First-principles data

- unsupported (111) nanosheet comprising 6 cationic layers of orthorhombic Pca21-HfO2, [001] polar axis, 1×2 in-plane cell, 2 OH⁻ per 90 Å² cell bound to the positive side, each balanced by one H⁺ bound to the negative side: r2SCAN on r2SCAN+rVV10 geometries (remark: not checked against measurements; sensitive to the arrangement of H) vacuum level (VL) offset of the +P face with respect to the −P face 0.37 eV
- unsupported (111) nanosheet comprising 5 cationic layers of orthorhombic Pca21-Hf0.5Zr0.5O2, [001] polar axis, Hf and Zr on alternating atomic planes, H2O adsorbed on both surfaces at 1 per 45 Å² each: LDA on r2SCAN+rVV10 geometries (remark: not checked against measurements; sensitive to the arrangement of H) vacuum level (VL) offset of the +P face with respect to the −P face -1.61 eV
- unsupported (111) nanosheet comprising 5 cationic layers of orthorhombic Pca21-ZrO2, c-axis polarization, 3 HCl added to each side of the slab, in-plane cell area 46 Å²: LDA on r2SCAN+rVV10 geometries (remark: not checked against measurements; it may have no barrier to the lower form; sensitive to the arrangement of H; only metastable) vacuum level (VL) offset of the +P face with respect to the −P face -1.83 eV